Computed values

non-crystalline Ga-Zn oxide of metal composition Ga:Zn = 1:5, O atom (neighbours Ga at 1.83 Å (which has 4 O), Zn at 2.04 Å (4 O), Zn at 2.08 Å (4 O), Zn at 2.23 Å (5 O); 3.88 Å from the defect) at an O vacancy (charge +2; the missing O was bonded to 4 Zn; nearest metals Zn at 1.6 Å, Zn at 1.9 Å, Zn at 2.2 Å, Zn at 2.5 Å and Zn at 3.1 Å)
functional: r²SCAN
remark: not checked against measurements; a learned potential made the glass; includes a lasting rearrangement of the glass; without the cell's charged background, about 0.2 eV higher per unit of positive charge; with the core hole its sign may differ
initial-state O 1s binding-energy shift (relative to its element's mean in the defect-free film): 0.00 eV
initial-state O 1s binding-energy shift (relative to the same atom without the defect): -0.82 eV

amorphous In-Ga-Zn oxide (In:Ga:Zn = 2:3:1), O atom (bonded to 2 Ga and 1 Zn; 2.87 Å from the defect) at an O vacancy (charge 0; the missing O was bonded to 1 In and 2 Ga; nearest metals Ga at 1.5 Å, In at 1.9 Å, Ga at 2.4 Å, Ga at 3.3 Å and Ga at 3.7 Å)
functional: r²SCAN
remark: not checked against measurements; a learned potential made the glass; with the core hole its sign may differ
initial-state O 1s binding-energy shift (relative to its element's mean in the defect-free film): -0.33 eV
initial-state O 1s binding-energy shift (relative to the same atom without the defect): -0.10 eV

amorphous In-Ga oxide (In:Ga = 1:2), O atom (bonded to 3 In and 1 Ga; 3.03 Å from the defect) at an O vacancy (charge +2; the missing O was bonded to 2 In and 1 Ga; nearest metals Ga at 2.2 Å, In at 2.5 Å, Ga at 2.5 Å, In at 2.9 Å and In at 3.5 Å)
functional: r²SCAN
remark: not checked against measurements; a learned potential made the glass; without the cell's charged background, about 0.2 eV higher per unit of positive charge; with the core hole its sign may differ
initial-state O 1s binding-energy shift (relative to its element's mean in the defect-free film): 0.23 eV
initial-state O 1s binding-energy shift (relative to the same atom without the defect): -0.21 eV

amorphous indium gallium zinc oxide with an atomic ratio of In:Ga:Zn = 3:1:1, O atom (bonded to 3 In and 1 Ga; to 3 In, 1 Ga and 1 Zn without the defect; 4.00 Å from the defect) at an O vacancy (charge 0; the missing O was bonded to 4 In; nearest metals In at 1.9 Å, In at 2.3 Å, In at 2.6 Å, In at 2.6 Å and In at 2.8 Å)
functional: r²SCAN
remark: not checked against measurements; a learned potential made the glass; it may ionize in a larger cell; with the core hole its sign may differ
initial-state O 1s binding-energy shift (relative to its element's mean in the defect-free film): 0.08 eV
initial-state O 1s binding-energy shift (relative to the same atom without the defect): -0.01 eV

non-crystalline In-Ga oxide of metal composition In:Ga = 2:1, O atom (bonded to 1 In and 2 Ga; 2.78 Å from the defect) at an O vacancy (charge +2; the missing O was bonded to 3 Ga; nearest metals Ga at 2.2 Å, Ga at 2.5 Å, Ga at 2.6 Å, Ga at 2.8 Å and Ga at 3.1 Å)
functional: r²SCAN
remark: not checked against measurements; a learned potential made the glass; the structure isn't a minimum in HSE06; without the cell's charged background, about 0.2 eV higher per unit of positive charge; with the core hole its sign may differ
initial-state O 1s binding-energy shift (relative to its element's mean in the defect-free film): -0.05 eV
initial-state O 1s binding-energy shift (relative to the same atom without the defect): 0.53 eV

amorphous Ga2O3, O atom (bonded to 3 Ga; 3.30 Å from the defect) (the lower in shift of 2 such) at interstitial H (charge -1; as H on metal; nearest metals Ga at 1.6 Å, Ga at 2.8 Å, Ga at 2.9 Å, Ga at 3.0 Å and Ga at 3.2 Å)
functional: r²SCAN
remark: not checked against measurements; a learned potential made the glass; usually not the lowest form at this charge; without the cell's charged background, about 0.2 eV higher per unit of positive charge; with the core hole its sign may differ
initial-state O 1s binding-energy shift (relative to its element's mean in the defect-free film): 0.18 eV
initial-state O 1s binding-energy shift (relative to the same atom without the defect): -0.11 eV

amorphous In-Ga-Zn oxide (In:Ga:Zn = 3:2:1), O atom (bonded to 3 In and 1 Ga; 2.71 Å from the defect) at an O vacancy with one H 6.8 Å away (charge +1; as H on metal; the missing O was bonded to 2 In, 1 Ga and 1 Zn; the metals nearest to the vacant site are Zn at 1.9 Å, In at 1.9 Å, Ga at 2.3 Å, In at 2.5 Å and In at 3.4 Å)
functional: r²SCAN
remark: not checked against measurements; a learned potential made the glass; includes a lasting rearrangement of the glass; without the cell's charged background, about 0.2 eV higher per unit of positive charge; with the core hole its sign may differ
initial-state O 1s binding-energy shift (relative to its element's mean in the defect-free film): 0.51 eV
initial-state O 1s binding-energy shift (relative to the same atom without the defect): 0.28 eV

non-crystalline Ga-Zn oxide of metal composition Ga:Zn = 5:1, O atom (bonded to 2 Ga and 1 Zn; 3.62 Å from the defect) at an O vacancy (charge +2; the missing O was bonded to 3 Ga; nearest metals Ga at 1.8 Å, Ga at 2.4 Å, Ga at 2.6 Å, Ga at 2.9 Å and Ga at 3.3 Å)
functional: r²SCAN
remark: not checked against measurements; a learned potential made the glass; includes a lasting rearrangement of the glass; without the cell's charged background, about 0.2 eV higher per unit of positive charge; with the core hole its sign may differ
initial-state O 1s binding-energy shift (relative to its element's mean in the defect-free film): 0.13 eV
initial-state O 1s binding-energy shift (relative to the same atom without the defect): -0.01 eV

amorphous indium gallium zinc oxide with an atomic ratio of In:Ga:Zn = 1:4:1, O atom (bonded to 1 In and 2 Ga; 3.03 Å from the defect) at an O vacancy (charge 0; the missing O was bonded to 1 Ga and 2 Zn; nearest metals Zn at 1.5 Å, Ga at 1.7 Å, Zn at 1.9 Å, Ga at 3.2 Å and In at 3.6 Å)
functional: r²SCAN
remark: not checked against measurements; a learned potential made the glass; includes a lasting rearrangement of the glass; with the core hole its sign may differ
initial-state O 1s binding-energy shift (relative to its element's mean in the defect-free film): 0.10 eV
initial-state O 1s binding-energy shift (relative to the same atom without the defect): 0.00 eV

non-crystalline Ga-Zn oxide of metal composition Ga:Zn = 1:2, O atom (bonded to 4 Zn; 3.34 Å from the defect) at an O vacancy holding one H (charge +1; as H on metal; the missing O was bonded to 4 Zn; nearest metals Zn at 1.7 Å, Zn at 2.0 Å, Zn at 2.2 Å, Zn at 2.7 Å and Zn at 3.2 Å)
functional: r²SCAN
remark: not checked against measurements; a learned potential made the glass; without the cell's charged background, about 0.2 eV higher per unit of positive charge; with the core hole its sign may differ
initial-state O 1s binding-energy shift (relative to its element's mean in the defect-free film): -0.06 eV
initial-state O 1s binding-energy shift (relative to the same atom without the defect): 0.06 eV

non-crystalline In-Zn oxide of metal composition In:Zn = 2:1, O atom (bonded to 3 In; 2.87 Å from the defect) at an O vacancy (charge +2; the missing O was bonded to 4 In and 1 Zn; nearest metals In at 2.3 Å, In at 2.3 Å, Zn at 2.4 Å, In at 2.4 Å and In at 2.5 Å)
functional: r²SCAN
remark: not checked against measurements; a learned potential made the glass; without the cell's charged background, about 0.2 eV higher per unit of positive charge; with the core hole its sign may differ
initial-state O 1s binding-energy shift (relative to its element's mean in the defect-free film): 0.54 eV
initial-state O 1s binding-energy shift (relative to the same atom without the defect): 0.90 eV

amorphous Ga-Zn oxide (Ga:Zn = 1:1), O atom (bonded to 1 Ga and 2 Zn; 3.14 Å from the defect) at interstitial H (charge -1; as H on metal; nearest metals Zn at 1.6 Å, Zn at 1.7 Å, Ga at 3.2 Å, Ga at 3.2 Å and Ga at 3.5 Å)
functional: r²SCAN
remark: not checked against measurements; a learned potential made the glass; usually not the lowest form at this charge; includes a lasting rearrangement of the glass; without the cell's charged background, about 0.2 eV higher per unit of positive charge; with the core hole its sign may differ
initial-state O 1s binding-energy shift (relative to its element's mean in the defect-free film): -0.14 eV
initial-state O 1s binding-energy shift (relative to the same atom without the defect): -0.29 eV

non-crystalline In-Zn oxide of metal composition In:Zn = 1:1, O atom (bonded to 2 In and 2 Zn; 3.18 Å from the defect) at an O vacancy holding two H (charge +2; as one H on metal and a hydroxyl; the missing O was bonded to 3 In and 1 Zn; nearest metals Zn at 1.8 Å, In at 2.2 Å, In at 2.3 Å, In at 2.8 Å and In at 3.0 Å)
functional: r²SCAN
remark: not checked against measurements; a learned potential made the glass; without the cell's charged background, about 0.2 eV higher per unit of positive charge; with the core hole its sign may differ
initial-state O 1s binding-energy shift (relative to its element's mean in the defect-free film): -0.22 eV
initial-state O 1s binding-energy shift (relative to the same atom without the defect): 0.17 eV

amorphous indium gallium zinc oxide with an atomic ratio of In:Ga:Zn = 1:3:6, O atom (bonded to 1 In and 2 Ga; 3.93 Å from the defect) at interstitial H (charge +1; as a hydroxyl; nearest metals Zn at 2.2 Å, Zn at 2.4 Å, Ga at 2.4 Å, In at 2.7 Å and Zn at 2.8 Å)
functional: r²SCAN
remark: not checked against measurements; a learned potential made the glass; without the cell's charged background, about 0.2 eV higher per unit of positive charge; with the core hole its sign may differ
initial-state O 1s binding-energy shift (relative to its element's mean in the defect-free film): -0.04 eV
initial-state O 1s binding-energy shift (relative to the same atom without the defect): 0.07 eV

amorphous In-Ga oxide (In:Ga = 3:1), O atom (bonded to 4 In; 3.74 Å from the defect) at an O vacancy with one H 2.6 Å away (charge -1; as H on metal; the missing O was bonded to 3 In; the metals nearest to the vacant site are In at 1.6 Å, In at 2.2 Å, In at 2.5 Å, In at 2.8 Å and Ga at 3.0 Å)
functional: r²SCAN
remark: not checked against measurements; a learned potential made the glass; it may ionize in a larger cell; metals trap two of the electrons, and in HSE06 such forms are almost never as stable as charge +1; without the cell's charged background, about 0.2 eV higher per unit of positive charge; with the core hole its sign may differ
initial-state O 1s binding-energy shift (relative to its element's mean in the defect-free film): -0.60 eV
initial-state O 1s binding-energy shift (relative to the same atom without the defect): -0.06 eV

amorphous InGaZnO4, O atom (bonded to 1 Ga and 3 Zn; 2.88 Å from the defect) at interstitial H (charge +1; as a hydroxyl; nearest metals Zn at 2.6 Å, In at 2.6 Å, Ga at 2.6 Å, In at 2.7 Å and Zn at 2.8 Å)
functional: r²SCAN
remark: not checked against measurements; a learned potential made the glass; includes a lasting rearrangement of the glass; without the cell's charged background, about 0.2 eV higher per unit of positive charge; with the core hole its sign may differ
initial-state O 1s binding-energy shift (relative to its element's mean in the defect-free film): -0.10 eV
initial-state O 1s binding-energy shift (relative to the same atom without the defect): -0.57 eV

amorphous indium gallium zinc oxide with an atomic ratio of In:Ga:Zn = 2:1:3, O atom (bonded to 1 In and 2 Zn; 2.78 Å from the defect) at interstitial H (charge -1; as H on metal; nearest metals In at 1.8 Å, Zn at 2.4 Å, Zn at 2.5 Å, In at 2.8 Å and Zn at 3.0 Å)
functional: r²SCAN
remark: not checked against measurements; a learned potential made the glass; usually not the lowest form at this charge; without the cell's charged background, about 0.2 eV higher per unit of positive charge; with the core hole its sign may differ
initial-state O 1s binding-energy shift (relative to its element's mean in the defect-free film): -0.25 eV
initial-state O 1s binding-energy shift (relative to the same atom without the defect): 0.12 eV

amorphous indium gallium zinc oxide with an atomic ratio of In:Ga:Zn = 4:1:1, O atom (bonded to 2 In, 1 Ga and 1 Zn; 2.48 Å from the defect) at interstitial H (charge -1; as H on metal; nearest metals In at 1.8 Å, Zn at 2.0 Å, In at 2.6 Å, Ga at 3.0 Å and Ga at 3.2 Å)
functional: r²SCAN
remark: not checked against measurements; a learned potential made the glass; usually not the lowest form at this charge; without the cell's charged background, about 0.2 eV higher per unit of positive charge; with the core hole its sign may differ
initial-state O 1s binding-energy shift (relative to its element's mean in the defect-free film): 0.24 eV
initial-state O 1s binding-energy shift (relative to the same atom without the defect): 0.25 eV

amorphous indium gallium zinc oxide with an atomic ratio of In:Ga:Zn = 1:1:4, O atom (bonded to 1 In, 1 Ga and 2 Zn; 3.79 Å from the defect) at an O vacancy holding two H (charge +2; as one H on metal and a hydroxyl; the missing O was bonded to 2 In and 2 Zn; nearest metals In at 1.9 Å, Zn at 2.1 Å, Zn at 2.2 Å, Ga at 3.1 Å and In at 3.2 Å)
functional: r²SCAN
remark: not checked against measurements; a learned potential made the glass; without the cell's charged background, about 0.2 eV higher per unit of positive charge; with the core hole its sign may differ
initial-state O 1s binding-energy shift (relative to its element's mean in the defect-free film): 0.23 eV
initial-state O 1s binding-energy shift (relative to the same atom without the defect): 0.14 eV

amorphous In-Zn oxide (In:Zn = 1:2), O atom (bonded to 2 In and 2 Zn; 3.05 Å from the defect) at interstitial H (charge -1; as a hydroxyl; nearest metals Zn at 2.4 Å, Zn at 2.5 Å, In at 2.9 Å, Zn at 3.0 Å and In at 3.1 Å)
functional: r²SCAN
remark: not checked against measurements; a learned potential made the glass; it may ionize in a larger cell; metals trap two of the electrons, and in HSE06 such forms are almost never as stable as charge +1; includes a lasting rearrangement of the glass; without the cell's charged background, about 0.2 eV higher per unit of positive charge; with the core hole its sign may differ
initial-state O 1s binding-energy shift (relative to its element's mean in the defect-free film): 0.07 eV
initial-state O 1s binding-energy shift (relative to the same atom without the defect): -0.38 eV

amorphous In-Ga-Zn oxide (In:Ga:Zn = 1:1:2), O atom (neighbours Ga at 1.85 Å (which has 4 O), Zn at 1.90 Å (4 O), Ga at 1.94 Å (3 O); 3.09 Å from the defect) at an O vacancy holding one H (charge -1; as H on metal; the missing O was bonded to 1 Ga and 2 Zn; nearest metals Zn at 1.6 Å, Ga at 1.7 Å, Zn at 2.1 Å, Zn at 3.2 Å and Ga at 3.3 Å)
functional: r²SCAN
remark: not checked against measurements; a learned potential made the glass; it may ionize in a larger cell; metals trap two of the electrons, and in HSE06 such forms are almost never as stable as charge +1; without the cell's charged background, about 0.2 eV higher per unit of positive charge; with the core hole its sign may differ
initial-state O 1s binding-energy shift (relative to its element's mean in the defect-free film): -0.24 eV
initial-state O 1s binding-energy shift (relative to the same atom without the defect): -0.43 eV

amorphous In-Zn oxide (In:Zn = 5:1), O atom (bonded to 4 In; 3.49 Å from the defect) at an O vacancy with one H 2.3 Å away (charge -1; as H on metal; the missing O was bonded to 1 In and 2 Zn; the metals nearest to the vacant site are Zn at 1.5 Å, Zn at 1.6 Å, In at 1.8 Å, In at 3.0 Å and In at 3.7 Å)
functional: r²SCAN
remark: not checked against measurements; a learned potential made the glass; it may ionize in a larger cell; metals trap two of the electrons, and in HSE06 such forms are almost never as stable as charge +1; without the cell's charged background, about 0.2 eV higher per unit of positive charge; with the core hole its sign may differ
initial-state O 1s binding-energy shift (relative to its element's mean in the defect-free film): -0.12 eV
initial-state O 1s binding-energy shift (relative to the same atom without the defect): -0.23 eV

amorphous indium gallium zinc oxide with an atomic ratio of In:Ga:Zn = 1:2:1, O atom (bonded to 2 Ga and 1 Zn; 2.77 Å from the defect) at interstitial H (charge -1; as a hydroxyl; nearest metals Zn at 2.3 Å, Ga at 2.6 Å, In at 2.7 Å, In at 2.7 Å and In at 2.8 Å)
functional: r²SCAN
remark: not checked against measurements; a learned potential made the glass; metals trap two of the electrons, and in HSE06 such forms are almost never as stable as charge +1; includes a lasting rearrangement of the glass; without the cell's charged background, about 0.2 eV higher per unit of positive charge; with the core hole its sign may differ
initial-state O 1s binding-energy shift (relative to its element's mean in the defect-free film): 0.17 eV
initial-state O 1s binding-energy shift (relative to the same atom without the defect): 0.29 eV

non-crystalline In-Ga oxide of metal composition In:Ga = 1:5, O atom (bonded to 2 In and 2 Ga; to 1 In and 2 Ga without the defect; 3.22 Å from the defect) at an O vacancy holding one H (charge -1; as H on metal; the missing O was bonded to 1 In and 2 Ga; nearest metals Ga at 1.8 Å, In at 2.1 Å, Ga at 2.1 Å, Ga at 3.4 Å and Ga at 3.6 Å)
functional: r²SCAN
remark: not checked against measurements; a learned potential made the glass; metals trap two of the electrons, and in HSE06 such forms are almost never as stable as charge +1; without the cell's charged background, about 0.2 eV higher per unit of positive charge; with the core hole its sign may differ
initial-state O 1s binding-energy shift (relative to its element's mean in the defect-free film): 0.25 eV
initial-state O 1s binding-energy shift (relative to the same atom without the defect): 0.57 eV